Calculations on trigonal GaCr₈Ta₃ (space group #156) with optB88-vdW yield a near-Fermi-level density of states (DOS, window half-width ≈ 0.4 eV) of 0.857 states/eV per atom.

With HSE, we obtain for orthorhombic Cu₅Sc₆Mg (space group #65) a near-Fermi-level density of states (DOS, window half-width ≈ 0.4 eV) of 0.577 states/eV per atom.

Calculations on trigonal PtBa₆Sb₂ (space group #157) with r²SCAN yield a near-Fermi-level density of states (DOS, window half-width ≈ 0.4 eV) of 0.891 states/eV per atom.

With r²SCAN, we obtain for Hf2VC3 (space group I4/mmm) a near-Fermi-level density of states (DOS, window half-width ≈ 0.4 eV) of 0.385 states/eV per atom.